Calculated properties

DFT (r2SCAN) gives CaGa2O4 (Cmcm) a heat of formation of -2.41 eV/atom. hybrid DFT (HSE06) predicts that PdNiSn4 (P4/mmm) has a heat of formation of -0.31 eV/atom. DFT (PBEsol) gives MgCdHgTe3 (Cm) a heat of formation of -0.44 eV/atom. DFT (PBEsol) gives PdPt3Ag2S6 (C2/m) a heat of formation of -0.35 eV/atom.